[LDA] Hf2Zr2C3 (P-1), B substituting for C (next to 3 Hf and 3 Zr), 1 in 12: electronic DOS in a window of about ±0.4 eV centered on the Fermi energy = 0.356 states/eV per atom
[TM] TiTaAl4 (I-4m2), neutral N interstitial, 24-atom cell: electronic DOS in a window of about ±0.4 eV centered on the Fermi energy = 0.511 states/eV per atom
[r2SCAN] Mg9InSn2 (P4/mmm, No. 123), neutral indium-on-tin antisite defect (InSn), 24 atoms per supercell (remark: doubtful): electronic DOS in a window of about ±0.4 eV centered on the Fermi energy = 0.339 states/eV per atom
[SOGGA] Ti6Ga2N (P4/mmm, No. 123), mercury-on-gallium substitution (HgGa), on 1 of 8 sublattice sites: electronic DOS in a window of about ±0.4 eV centered on the Fermi energy = 1.039 states/eV per atom
[LDA] 2H-TaSe2 (P63/mmc) (remark: doubtful: a reported test of magnetic order or of stability may not show what is said of it): electronic DOS in a window of about ±0.4 eV centered on the Fermi energy = 0.660 states/eV per atom
[AM05] CaScTiPt2 (I-4m2, No. 119), tantalum-on-scandium substitution (TaSc), on 1 of 5 sublattice sites: electronic DOS in a window of about ±0.4 eV centered on the Fermi energy = 0.738 states/eV per atom
[HSE06] Zn4CdIn3Ga4 (I4mm, No. 107): electronic DOS in a window of about ±0.4 eV centered on the Fermi energy = 0.340 states/eV per atom
[LDA] MoNi2Cu (P4/mmm, No. 123): electronic DOS in a window of about ±0.4 eV centered on the Fermi energy = 0.813 states/eV per atom
[optB88-vdW] ordered Hf0.5Ti0.5TaSi (Fmm2, No. 42): electronic DOS in a window of about ±0.4 eV centered on the Fermi energy = 0.555 states/eV per atom
[PBEsol] TiTaSn4 (I4/mcm, No. 140), neutral vacancy on the tantalum sublattice (VTa), 24 atoms per supercell: electronic DOS in a window of about ±0.4 eV centered on the Fermi energy = 0.676 states/eV per atom
[rVV10] TaNb2MoS8 (P1, No. 1): electronic DOS in a window of about ±0.4 eV centered on the Fermi energy = 0.608 states/eV per atom
[PBEsol] TiNb2 (I4/mmm, No. 139), hafnium-on-titanium substitution (HfTi), on 1 of 9 sublattice sites: electronic DOS in a window of about ±0.4 eV centered on the Fermi energy = 1.536 states/eV per atom
[r2SCAN] TiNbC (R3m), neutral Ti interstitial, 24-atom cell: electronic DOS in a window of about ±0.4 eV centered on the Fermi energy = 0.579 states/eV per atom
[rMS-RPBEl] Fe3Ge (Fm-3m, No. 225), gallium-on-germanium substitution (GaGe), on 1 of 8 sublattice sites: electronic DOS in a window of about ±0.4 eV centered on the Fermi energy = 0.876 states/eV per atom, spin polarization P close to the Fermi level = -41.04 %, net spin magnetization integrated over the cell = 51.87 μB, maximum site-projected spin moment = 2.518 μB
[rMS-RPBEl] Ba2Au3Zn4Sn (C222, No. 21): electronic DOS in a window of about ±0.4 eV centered on the Fermi energy = 0.489 states/eV per atom
[optB86b-vdW] Rh2CoAl4 (P4/mmm, No. 123), neutral cobalt-on-rhodium antisite defect (CoRh) (site 2 of 2), 28 atoms per supercell: electronic DOS in a window of about ±0.4 eV centered on the Fermi energy = 0.480 states/eV per atom
[PBEsol] Ag2Al (P-62m, No. 189), neutral vacancy on the aluminum sublattice (VAl) (site 1 of 2), 27 atoms per supercell (remark: doubtful): electronic DOS in a window of about ±0.4 eV centered on the Fermi energy = 0.203 states/eV per atom
[GFN1-xTB (tight binding)] Ge4Si11C (Cm, No. 8), neutral carbon-on-silicon antisite defect (CSi) (site 11 of 11), 32 atoms per supercell: electronic DOS in a window of about ±0.4 eV centered on the Fermi energy = 0.096 states/eV per atom
[HSE06] CrAl8 (I4/mmm, No. 139), neutral chromium-on-aluminum antisite defect (CrAl) (next to 11 Al and 1 Cr), 27 atoms per supercell: electronic DOS in a window of about ±0.4 eV centered on the Fermi energy = 0.367 states/eV per atom, spin polarization P close to the Fermi level = -3.52 %, maximum site-projected spin moment = 3.605 μB
[AM05] Sr4GaSi3 (Pmm2, No. 25): electronic DOS in a window of about ±0.4 eV centered on the Fermi energy = 0.419 states/eV per atom
[HSE06] ordered Ba0.5Sr0.5PdZn (P-3m1, No. 164): electronic DOS in a window of about ±0.4 eV centered on the Fermi energy = 0.340 states/eV per atom
[PBEsol] AlB2-type hafnium diboride (P6/mmm, No. 191), cadmium-on-hafnium substitution (CdHf), on 1 of 8 sublattice sites: electronic DOS in a window of about ±0.4 eV centered on the Fermi energy = 0.128 states/eV per atom
[r2SCAN+SOC] V2MoSi (Ama2, No. 40), neutral vacancy on the molybdenum sublattice (v_Mo), 32 atoms per supercell: electronic DOS in a window of about ±0.4 eV centered on the Fermi energy = 0.722 states/eV per atom
[vdW-DF-cx] C40 tantalum disilicide (P6422, No. 181), rhenium-on-tantalum substitution (ReTa), on 1 of 18 sublattice sites: electronic DOS in a window of about ±0.4 eV centered on the Fermi energy = 0.289 states/eV per atom
[r2SCAN] La5Pt2Sn (Fmmm, No. 69), neutral lanthanum-on-platinum antisite defect (LaPt) (site 1 of 2), 32 atoms per supercell: electronic DOS in a window of about ±0.4 eV centered on the Fermi energy = 0.968 states/eV per atom
[HSE06] ThCr2Si2-type SrCo2Si2, neutral vacancy on the silicon sublattice (VSi), 25 atoms per supercell: electronic DOS in a window of about ±0.4 eV centered on the Fermi energy = 0.318 states/eV per atom
[r2SCAN] TiTaNb2Co8 (P3m1, No. 156), iron-on-cobalt substitution (FeCo) (site 4 of 4), on 1 of 24 sublattice sites (remark: doubtful): electronic DOS in a window of about ±0.4 eV centered on the Fermi energy = 1.205 states/eV per atom, spin polarization P close to the Fermi level = -19.30 %, net spin magnetization integrated over the cell = 36.57 μB, maximum site-projected spin moment = 2.623 μB
[HSE06] La6Ir2CoAu (R3, No. 146), lithium-on-gold substitution (LiAu), on 1 of 4 sublattice sites: electronic DOS in a window of about ±0.4 eV centered on the Fermi energy = 0.640 states/eV per atom
[rev-vdW-DF2] Al4N2PAs (P3m1, No. 156): electronic DOS in a window of about ±0.4 eV centered on the Fermi energy = 0.049 states/eV per atom
[PBEsol] Sr6N2OF3 (C2/m, No. 12): electronic DOS in a window of about ±0.4 eV centered on the Fermi energy = 0.249 states/eV per atom
[PBEsol] La2YSbP (Pmc21, No. 26): electronic DOS in a window of about ±0.4 eV centered on the Fermi energy = 0.817 states/eV per atom, mixing energy relative to La2YSb2 and La2YP2 in the P4/mbm structure = 26.56 meV/atom
[PBEsol] Pt5Au (P4/mmm), Ni substituting for Pt (site 3 of 3), 5% Ni (remark: doubtful): electronic DOS in a window of about ±0.4 eV centered on the Fermi energy = 1.322 states/eV per atom